Crystal	Symmetry	Functional	Bulk modulus B [GPa]
tetragonal RuBa₃H₆O	#127	DFT (r2SCAN)	58
rhombohedral Au₃GdO₆	#148	DFT (r2SCAN)	153
tetragonal Ni₆FeMn	#123	DFT (r2SCAN)	198
trigonal TiSc₂N₂	#164	r2SCAN+D4	147
Sb8O8BrCl3F4	P1	r2SCAN+rVV10	24
NbOI2	C2	r2SCAN+rVV10	30
rhombohedral Ta₃C₂N	#166	DFT (r2SCAN)	342
trigonal HfAs₂S₂	#164	r2SCAN+rVV10	33
rhombohedral thallium(I) oxide	#166	DFT (r2SCAN)	21
LiVSe2	P63/mmc	DFT (r2SCAN)	51
tetragonal BeAg₂SiO₄	#82	DFT-PBEsol	141
KBi2	Fd-3m	DFT (r2SCAN)	32
tetragonal In₈CuTc₂	#123	DFT-PBEsol	91
monoclinic Mo₇N₈	#10	DFT (r2SCAN)	310
rhombohedral As₂Se₂S	#166	r2SCAN+rVV10	41
triclinic Mo₂WSnO₈	#2	DFT (r2SCAN)	229